Relaxed structures from a DFT study of Rh(C2H4)2 adsorbed on Al/Rh-terminated RhAl(110) precovered with 11.9 Al per nm²

They can include metastable forms and reference structures, such as a clean host or a free molecule. Learned potentials proposed many of the starting structures, and made any amorphous part.

A slab (Al44C4H8Rh33), relaxed in rev-vdW-DF2 with the first 32 atoms held:
89
Lattice="10.3569 0 0 -3.4523 9.7646 0 0 0 25" pbc="T T F"
Rh 0.863 1.221 6
Al 3.452 1.221 6
Rh 6.042 1.221 6
Al 8.631 1.221 6
Al 0 3.662 6
Rh 2.589 3.662 6
Al 5.178 3.662 6
Rh 7.768 3.662 6
Rh -0.863 6.103 6
Al 1.726 6.103 6
Rh 4.315 6.103 6
Al 6.905 6.103 6
Al -1.726 8.544 6
Rh 0.863 8.544 6
Al 3.452 8.544 6
Rh 6.042 8.544 6
Al 0 0 8.114
Rh 2.589 0 8.114
Al 5.178 0 8.114
Rh 7.768 0 8.114
Rh -0.863 2.441 8.114
Al 1.726 2.441 8.114
Rh 4.315 2.441 8.114
Al 6.905 2.441 8.114
Al -1.726 4.882 8.114
Rh 0.863 4.882 8.114
Al 3.452 4.882 8.114
Rh 6.042 4.882 8.114
Rh -2.589 7.324 8.114
Al 0 7.324 8.114
Rh 2.589 7.324 8.114
Al 5.179 7.324 8.114
Rh 0.884 1.203 10.237
Al 3.459 1.224 10.217
Rh 6.033 1.229 10.209
Al 8.65 1.232 10.213
Al 0.001 3.656 10.233
Rh 2.586 3.663 10.22
Al 5.166 3.667 10.217
Rh 7.769 3.662 10.213
Rh -0.865 6.102 10.213
Al 1.721 6.1 10.231
Rh 4.29 6.12 10.229
Al 6.896 6.098 10.227
Al -1.731 8.52 10.232
Rh 0.873 8.534 10.218
Rh 6.048 8.541 10.22
Al 3.459 8.551 10.224
Rh 7.79 0.047 12.288
Rh 4.306 2.425 12.344
Rh 0.855 4.906 12.329
Rh 6.003 4.852 12.325
Rh -0.831 9.732 12.341
Al 1.759 9.761 12.329
Rh -0.844 2.44 12.369
Al 1.718 2.447 12.381
Al 6.931 2.48 12.355
Al 3.443 4.884 12.407
Al 8.609 4.853 12.38
Al 0.013 7.311 12.383
Rh 2.61 7.335 12.407
Al 5.194 7.309 12.382
Rh 7.756 7.277 12.357
Al -3.414 9.757 12.412
Al 3.416 1.174 14.316
Al 1.676 6.107 14.419
Al -1.563 8.465 14.408
Al 3.616 8.558 14.357
Al 8.77 1.232 14.512
Al 0.028 3.559 14.514
Al 5.143 3.765 14.52
Al 6.713 5.979 14.487
Rh 1.114 8.813 14.678
Al 6.146 1.321 14.789
Al -1.066 5.947 14.985
Al 6.265 8.528 15.011
Al 2.6 3.495 15.11
H 1.686 1.052 16.249
C 2.733 1.398 16.243
C 2.195 6.454 16.349
C 2.472 7.945 16.264
H 3.588 8.086 16.314
C 3.729 0.253 16.442
H 3.06 5.879 16.721
H 4.622 0.611 16.971
H 2.856 2.175 17.02
H 1.326 6.247 16.992
H -0.16 9.167 16.983
H 2.127 8.551 17.112

A slab (Al44C4H8Rh33), relaxed in rev-vdW-DF2 with the first 32 atoms held:
89
Lattice="10.3569 0 0 -3.4523 9.7646 0 0 0 25" pbc="T T F"
Rh 0.863 1.221 6
Al 3.452 1.221 6
Rh 6.042 1.221 6
Al 8.631 1.221 6
Al 0 3.662 6
Rh 2.589 3.662 6
Al 5.178 3.662 6
Rh 7.768 3.662 6
Rh -0.863 6.103 6
Al 1.726 6.103 6
Rh 4.315 6.103 6
Al 6.905 6.103 6
Al -1.726 8.544 6
Rh 0.863 8.544 6
Al 3.452 8.544 6
Rh 6.042 8.544 6
Al 0 0 8.114
Rh 2.589 0 8.114
Al 5.178 0 8.114
Rh 7.768 0 8.114
Rh -0.863 2.441 8.114
Al 1.726 2.441 8.114
Rh 4.315 2.441 8.114
Al 6.905 2.441 8.114
Al -1.726 4.882 8.114
Rh 0.863 4.882 8.114
Al 3.452 4.882 8.114
Rh 6.042 4.882 8.114
Rh -2.589 7.324 8.114
Al 0 7.324 8.114
Rh 2.589 7.324 8.114
Al 5.179 7.324 8.114
Rh 0.855 1.222 10.226
Al 3.452 1.228 10.224
Rh 6.038 1.223 10.204
Al 8.633 1.224 10.214
Al -0.002 3.66 10.236
Rh 2.583 3.666 10.213
Al 5.171 3.659 10.225
Rh 7.771 3.655 10.227
Rh -0.858 6.099 10.213
Al 1.727 6.105 10.236
Rh 4.312 6.11 10.226
Al 6.912 6.106 10.225
Al -1.726 8.536 10.224
Rh 0.871 8.543 10.226
Al 3.45 8.54 10.214
Rh 6.045 8.542 10.204
Rh 2.588 0 12.326
Rh 7.767 0 12.272
Rh 4.297 2.453 12.318
Rh 0.863 4.883 12.325
Rh 6.041 4.883 12.326
Rh -2.571 7.311 12.319
Al 5.175 0.03 12.396
Al 1.716 2.429 12.41
Al 6.876 2.433 12.401
Rh 9.475 2.417 12.383
Al 3.461 4.896 12.411
Al 8.621 4.869 12.411
Al 0.01 7.337 12.411
Rh 2.607 7.348 12.382
Al 5.206 7.332 12.4
Al 6.907 9.735 12.395
Al 8.637 1.205 14.409
Al 3.447 8.558 14.409
Al 3.432 1.121 14.463
Al -0.036 3.607 14.453
Al 5.273 3.708 14.463
Al 6.807 6.059 14.463
Al 1.76 6.159 14.453
Al -1.71 8.645 14.463
Al 2.604 3.655 14.946
Al -0.88 6.112 14.944
Al 5.91 1.313 15.346
Al 6.17 8.454 15.356
Rh 7.763 0.003 16.347
H 8.334 2.703 17.105
H 3.729 7.073 17.117
H -0.226 1.019 17.522
H 1.927 8.759 17.497
C 8.13 1.811 17.701
C 3.925 7.969 17.709
C 9.131 0.872 17.934
C 2.922 8.909 17.922
H 7.272 1.888 18.372
H 4.774 7.897 18.392
H 9.07 0.202 18.794
H 2.971 9.587 18.777

A slab (Al44C4H8Rh33), relaxed in rev-vdW-DF2 with the first 32 atoms held:
89
Lattice="10.3569 0 0 -3.4523 9.7646 0 0 0 25" pbc="T T F"
Rh 0.863 1.221 6
Al 3.452 1.221 6
Rh 6.042 1.221 6
Al 8.631 1.221 6
Al 0 3.662 6
Rh 2.589 3.662 6
Al 5.178 3.662 6
Rh 7.768 3.662 6
Rh -0.863 6.103 6
Al 1.726 6.103 6
Rh 4.315 6.103 6
Al 6.905 6.103 6
Al -1.726 8.544 6
Rh 0.863 8.544 6
Al 3.452 8.544 6
Rh 6.042 8.544 6
Al 0 0 8.114
Rh 2.589 0 8.114
Al 5.178 0 8.114
Rh 7.768 0 8.114
Rh -0.863 2.441 8.114
Al 1.726 2.441 8.114
Rh 4.315 2.441 8.114
Al 6.905 2.441 8.114
Al -1.726 4.882 8.114
Rh 0.863 4.882 8.114
Al 3.452 4.882 8.114
Rh 6.042 4.882 8.114
Rh -2.589 7.324 8.114
Al 0 7.324 8.114
Rh 2.589 7.324 8.114
Al 5.179 7.324 8.114
Rh 0.842 1.239 10.237
Al 3.433 1.209 10.213
Rh 6.05 1.212 10.209
Al 8.624 1.218 10.217
Al 0.005 3.685 10.232
Rh 2.583 3.665 10.22
Al 5.172 3.654 10.224
Rh 7.757 3.672 10.218
Rh -0.861 6.104 10.213
Al 1.734 6.108 10.227
Rh 4.34 6.086 10.229
Al 6.91 6.106 10.231
Al -1.727 8.55 10.232
Rh 0.862 8.543 10.213
Al 3.465 8.539 10.217
Rh 6.045 8.543 10.22
Rh 7.777 0.016 12.344
Rh 4.293 2.394 12.288
Al 6.871 2.445 12.329
Rh 9.461 2.474 12.342
Rh -2.581 7.3 12.329
Rh 2.628 7.354 12.325
Rh 2.571 0.001 12.369
Al 1.688 2.449 12.412
Rh 0.875 4.929 12.357
Al 3.436 4.896 12.382
Rh 6.021 4.871 12.406
Al 8.618 4.895 12.383
Al 5.188 7.322 12.407
Al 0.022 7.353 12.38
Al 1.7 9.726 12.355
Al -3.444 9.759 12.38
Al 8.666 1.267 14.317
Al 5.013 3.648 14.356
Al -0.163 3.74 14.408
Al 6.955 6.099 14.418
Al 3.312 1.21 14.512
Al 1.918 6.227 14.487
Al 3.488 8.441 14.52
Al -1.755 8.646 14.514
Rh 7.515 3.394 14.677
Al 5.936 1.121 14.788
Al 2.365 3.678 15.01
Al -0.659 6.259 14.985
Al 6.03 8.712 15.111
C 9.348 1.043 16.244
H 0.038 1.391 16.251
H 5.04 4.124 16.313
C 6.156 4.263 16.264
C 6.435 5.753 16.348
C 8.351 2.187 16.442
H 5.571 6.33 16.72
H 9.227 0.266 17.021
H 7.457 1.826 16.969
H 8.785 3.037 16.986
H 7.304 5.96 16.992
H 6.499 3.656 17.112

A slab (Al44C4H8Rh33), relaxed in rev-vdW-DF2 with the first 32 atoms held:
89
Lattice="10.3569 0 0 -3.4523 9.7646 0 0 0 25" pbc="T T F"
Rh 0.863 1.221 6
Al 3.452 1.221 6
Rh 6.042 1.221 6
Al 8.631 1.221 6
Al 0 3.662 6
Rh 2.589 3.662 6
Al 5.178 3.662 6
Rh 7.768 3.662 6
Rh -0.863 6.103 6
Al 1.726 6.103 6
Rh 4.315 6.103 6
Al 6.905 6.103 6
Al -1.726 8.544 6
Rh 0.863 8.544 6
Al 3.452 8.544 6
Rh 6.042 8.544 6
Al 0 0 8.114
Rh 2.589 0 8.114
Al 5.178 0 8.114
Rh 7.768 0 8.114
Rh -0.863 2.441 8.114
Al 1.726 2.441 8.114
Rh 4.315 2.441 8.114
Al 6.905 2.441 8.114
Al -1.726 4.882 8.114
Rh 0.863 4.882 8.114
Al 3.452 4.882 8.114
Rh 6.042 4.882 8.114
Rh -2.589 7.324 8.114
Al 0 7.324 8.114
Rh 2.589 7.324 8.114
Al 5.179 7.324 8.114
Rh 0.86 1.232 10.207
Al 3.463 1.228 10.199
Rh 6.043 1.217 10.209
Al 8.631 1.22 10.208
Al 5.17 3.658 10.201
Rh 7.777 3.658 10.207
Rh 4.292 6.114 10.208
Al 6.909 6.114 10.21
Al -1.728 8.535 10.211
Rh 0.88 8.525 10.207
Rh 6.041 8.545 10.211
Al 3.455 8.55 10.21
Al 0.002 3.664 10.265
Rh 2.558 3.682 10.261
Rh -0.836 6.079 10.261
Al 1.718 6.09 10.265
Rh 2.612 0.014 12.243
Rh 6.026 4.886 12.245
Rh 7.767 0.011 12.306
Rh 4.335 2.433 12.291
Rh 9.467 2.4 12.334
Rh 7.761 7.333 12.312
Al 0.044 0.002 12.392
Al 1.722 2.396 12.399
Al 6.901 2.468 12.407
Al 3.482 4.913 12.409
Al 8.574 4.858 12.383
Al 5.193 7.311 12.39
Al -0.001 7.363 12.381
Rh 2.61 7.355 12.356
Al 1.712 9.756 12.42
Rh 0.859 4.857 12.573
Al 3.371 1.178 14.441
Al 5.183 3.801 14.43
Al 6.752 5.936 14.444
Al 1.784 6.447 14.407
Al 3.6 8.561 14.444
Al -1.452 8.672 14.437
Al 8.631 1.131 14.496
Al -0.265 3.349 14.483
Al 2.586 3.658 14.843
Al -1.04 6.124 14.824
Al 5.98 1.347 14.899
Al 6.358 8.483 14.869
Rh 0.775 4.878 15.958
C 3.278 7.627 16.228
H 4.006 6.798 16.279
H 1.098 7.917 16.318
C 1.837 7.098 16.378
H 3.532 8.33 17.043
H 0.408 2.37 17.188
H 9.175 3.289 17.215
C -0.091 3.339 17.269
H 1.686 6.61 17.355
C 0.519 4.381 18.012
H 1.499 4.222 18.471
H -0.103 5.141 18.492

A slab (Al44C4H8Rh33), relaxed in rev-vdW-DF2 with the first 32 atoms held:
89
Lattice="10.3569 0 0 -3.4523 9.7646 0 0 0 25" pbc="T T F"
Rh 0.863 1.221 6
Al 3.452 1.221 6
Rh 6.042 1.221 6
Al 8.631 1.221 6
Al 0 3.662 6
Rh 2.589 3.662 6
Al 5.178 3.662 6
Rh 7.768 3.662 6
Rh -0.863 6.103 6
Al 1.726 6.103 6
Rh 4.315 6.103 6
Al 6.905 6.103 6
Al -1.726 8.544 6
Rh 0.863 8.544 6
Al 3.452 8.544 6
Rh 6.042 8.544 6
Al 0 0 8.114
Rh 2.589 0 8.114
Al 5.178 0 8.114
Rh 7.768 0 8.114
Rh -0.863 2.441 8.114
Al 1.726 2.441 8.114
Rh 4.315 2.441 8.114
Al 6.905 2.441 8.114
Al -1.726 4.882 8.114
Rh 0.863 4.882 8.114
Al 3.452 4.882 8.114
Rh 6.042 4.882 8.114
Rh -2.589 7.324 8.114
Al 0 7.324 8.114
Rh 2.589 7.324 8.114
Al 5.179 7.324 8.114
Rh 0.854 1.224 10.207
Al 3.461 1.224 10.201
Al 0 3.663 10.208
Rh 2.588 3.665 10.209
Al 5.168 3.655 10.198
Rh 7.771 3.651 10.207
Rh -0.862 6.102 10.211
Al 1.723 6.096 10.21
Rh 4.298 6.122 10.206
Al 6.907 6.112 10.211
Al -1.731 8.533 10.21
Rh 0.887 8.533 10.208
Rh 6.073 1.2 10.261
Al 8.628 1.218 10.265
Al 3.46 8.557 10.266
Rh 6.015 8.568 10.261
Rh 6.018 4.868 12.243
Rh -0.848 9.762 12.246
Rh 4.296 2.449 12.291
Rh -0.837 2.482 12.334
Rh 0.864 4.871 12.307
Rh -2.582 7.314 12.312
Al 0.056 0.025 12.383
Al 1.73 2.414 12.407
Al 6.909 2.487 12.398
Al 3.467 4.892 12.42
Al 8.587 4.881 12.392
Al -0.016 7.336 12.39
Rh 2.568 7.292 12.356
Al 5.18 7.284 12.379
Al 1.696 9.734 12.409
Rh 7.769 0.026 12.577
Al 3.446 1.085 14.431
Al 5.256 3.704 14.441
Al 6.624 5.975 14.437
Al 1.57 6.091 14.445
Al 3.405 8.188 14.407
Al -1.574 8.714 14.444
Al 8.891 1.539 14.485
Al -0.005 3.755 14.496
Al 6.043 1.223 14.843
Al 6.218 8.524 14.821
Al 2.646 3.541 14.898
Al -1.187 6.166 14.871
Rh 7.856 0.003 15.954
C 1.892 7.026 16.227
H 4.07 6.728 16.328
H 1.167 7.858 16.276
C 3.334 7.55 16.381
H 1.633 6.326 17.044
H -0.531 1.589 17.202
H 8.231 2.5 17.203
C 8.736 1.532 17.268
H 3.483 8.041 17.357
C 8.141 0.481 18.008
H 7.166 0.631 18.481
H 5.32 9.483 18.473
